Computed values

r2SCAN predicts that tetragonal NbPd4Al5 [#123] has an absorptive part of the interband relative permittivity at 0.5 eV of 78, an absorptive part of the interband relative permittivity at 0.75 eV of 46, an absorptive part of the interband relative permittivity at 1 eV of 28, an absorptive part of the interband relative permittivity at 1.25 eV of 21, an absorptive part of the interband relative permittivity at 1.5 eV of 18 and an absorptive part of the interband relative permittivity at 2 eV of 12.

r2SCAN predicts that hexagonal Ti2Nb3Ru [#194] has a free-carrier plasma frequency of 3.11 eV, a root-mean-square Fermi velocity of 3.52 ×10⁵ m/s, a figure of merit ρ_0λ of 19.2 ×10⁻¹⁶ Ω m², a minimum plasma frequency of 2.33 eV, a largest principal plasma frequency of 3.44 eV and an electrical resistivity times electron mean free path (ρ·λ) for transport along the best axis of 16.5 ×10⁻¹⁶ Ω m².

r2SCAN gives tetragonal YCo2Ge2 [#129] an E_form of -0.48 eV per atom.

r2SCAN gives monoclinic CoRh6Ga [#12] an electron occupation of the 3d subshell per cobalt atom of 7.6, a barycentre of the filled part of the Co 3d band referenced to the Fermi energy of -2.77 eV, an electron occupation of the 4d subshell per rhodium atom of 8.2, a barycentre of the filled part of the Rh 4d band referenced to the Fermi energy of -2.99 eV, an electron occupation of the 4s subshell per gallium atom of 1.2 and a barycentre of the filled part of the Ga 4s band referenced to the Fermi energy of -7.51 eV.

r2SCAN predicts that orthorhombic Ac2PuO6 [#58] has a hole effective mass along a of 2.5 mₑ and a b-axis hole mass m_h,b of 9.7 mₑ.

r2SCAN predicts that rhombohedral Sc2Hf3Zn2 [#160] has an average Bader volume of Sc of 12.8 Å^3, an average Bader volume of Hf of 22.8 Å^3 and an average Bader volume of Zn of 23.9 Å^3.

r2SCAN gives orthorhombic Ba3Au3Zn8 [#71] a product of resistivity and electron mean free path along the least favourable axis of 36.1 ×10⁻¹⁶ Ω m².

r²SCAN+U gives monoclinic K3Ba2NpO6 [#12] a magnetisation μ_0M of 0.10 T.